First-principles data

* hydroxylated alpha-Al2O3 (0001) carrying 15.3 × 10¹⁴ bridging OH/cm², band of the O-H stretch of hydrogen-bonded OH bonded to two Al (the higher in wavenumber of 2 such; one mode per cell) at the reacting site after the step O-H* + O-HfCl3* → (O)2HfCl2* + HCl (earlier: HfCl4 binds at O-H and loses Cl as HCl), cell covering 1.4 square nanometres: GGA-PBEsol (remark: the product may have lower forms) average length of the bonds undergoing the stretching vibration 0.983 Å
* α-cristobalite SiO2(101) with a single-silanol density of 4.9 nm⁻², band of the O-H stretch of weakly hydrogen-bonded OH bonded to Hf and Si (one mode per cell) at the reacting site after the step O-HfCl3* + H → O-HfCl2* + HCl (earlier: HfCl4 binds at O-H and loses Cl as HCl), cell covering 1.6 square nanometres: r²SCAN+rVV10 (remark: the product may have lower forms) average length of the bonds undergoing the stretching vibration 0.974 Å, longitudinal Cartesian force constant between the bonded atoms 44.4 eV/Å², H···O hydrogen-bond length 2.24 Å
* β-Si3N4(0001) with 6.0 NH2/nm² and 6.0 NH/nm², band of the Si-N stretch of NH2 bonded to Hf and Si (2 modes per cell) at the reacting site after the step N-HfCl(NH2)2* + NH3 → N-Hf(NH2)3* + HCl (earlier: HfCl4 binds at N-H and loses Cl as HCl, then NH3 replaces the grafted group's Cl with NH2, releasing HCl (twice)), cell covering 1.5 square nanometres: GGA-PBEsol (remark: the product may have lower forms) average length of the bonds undergoing the stretching vibration 1.772 Å
* 2×1-reconstructed (100) face of germanium with each row consisting of identically oriented SH–Ge–Ge–H dimers, band of the Mo-Cl stretch of Cl bonded to Mo (mixed with the skeletal bend at Mo bonded to Cl, two O and S; one mode per cell) at the reacting site after the step S-H* + MoO2Cl2 → S-MoO2Cl* + HCl, cell covering 1.3 square nanometres: rev-vdW-DF2 (remark: the product may have lower forms) average length of the bonds undergoing the stretching vibration 2.286 Å
* clean Mo(110) surface, band of the Si-H stretch of SiH bonded to four Mo (one mode per cell) at the reacting site after the step SiH2* → SiH* + H* (earlier: SiH4 dissociates at its bond to H, then the fragment gives H to the face), cell covering 1.1 square nanometres: rev-vdW-DF2 (remark: the product may have lower forms) average length of the bonds undergoing the stretching vibration 1.503 Å
* clean Al(111) surface, band of the Al-Cl stretch of Cl bonded to Al and Mo (mixed with the Mo-Cl stretch of Cl bonded to Mo; one mode per cell) at the reacting site after the step MoO2Cl2 → MoO2Cl* + Cl*, cell covering 1.1 square nanometres: r²SCAN+rVV10 (remark: the product may have lower forms) average length of the bonds undergoing the stretching vibration 2.243 Å, longitudinal Cartesian force constant between the bonded atoms 7.0 eV/Å², contrib. of named motion to band 70 %
* a-InGaZnO4 surface at a coverage of 6.9 OH/nm², band of the Ga-O stretch of O bonded to Ga and Mo (mixed with the Mo-O stretch of O bonded to Ga and Mo; the higher in wavenumber of 2 such; one mode per cell) at the reacting site after the step O-H* + O-MoO2Cl* → (O)2MoO2* + HCl (earlier: MoO2Cl2 binds at O-H and loses Cl as HCl), cell covering 1.2 square nanometres: r²SCAN+rVV10 (remark: one small patch, and a learned potential made the glass; the product may have lower forms) average length of the bonds undergoing the stretching vibration 1.824 Å, longitudinal Cartesian force constant between the bonded atoms 13.6 eV/Å², contrib. of named motion to band 70 %
* Si(111) with each topmost Si atom capped by a single OH group, band of the Mo-Cl stretch of Cl bonded to Mo (mixed with the torsion of OH bonded to Si; skeletal bend at Mo bonded to Cl and three O; one mode per cell) at the reacting site after the step O-H* + MoO2Cl2 → O-MoO2Cl* + HCl, cell covering 1.2 square nanometres: rev-vdW-DF2 (remark: an idealized termination; the product may have lower forms) average length of the bonds undergoing the stretching vibration 2.257 Å
* p(2×2)-O on Ru(0001) at a quarter monolayer in hcp hollows, band of the antisymmetric C-H stretch of CH3 bonded to N (the lower in wavenumber of 2 such; 4 modes per cell) at the reacting site after the step Ti(NMe2)4 → Ti(NMe2)3* + NMe2*, cell covering 1.0 square nanometres: GGA-PBEsol (remark: the product may have lower forms) average length of the bonds undergoing the stretching vibration 1.113 Å
* bare Ir(111), band of the C-H stretch of CH3 bonded to N (the lower in wavenumber of 2 such; 3 modes per cell) at the reacting site after the step Hf(NMe2)4 → Hf(NMe2)3* + NMe2*, 1.0 nm² cell: r²SCAN+rVV10 (remark: the product may have lower forms) average length of the bonds undergoing the stretching vibration 1.103 Å, longitudinal Cartesian force constant between the bonded atoms 26.6 eV/Å²
* (10-10) surface of GaN with one OH group bonded to each outermost gallium and one hydrogen atom to each outermost nitrogen, band of the symmetric Ga-N stretch of NH bonded to three Ga (7 modes per cell), cell covering 1.0 square nanometres: rev-vdW-DF2 average length of the bonds undergoing the stretching vibration 1.950 Å
* aminated monoclinic HfO2(001) covered with bridging NH2 (3.8 per nm²) and bridging OH (3.8 per nm²), band of the symmetric C-H stretch of CH3 bonded to Si (3 modes per cell) at the reacting site after the step N-H* + SiMe3(NMe2) → N-SiMe3* + HNMe2, cell covering 1.1 square nanometres: GGA-PBEsol (remark: the product may have lower forms) average length of the bonds undergoing the stretching vibration 1.104 Å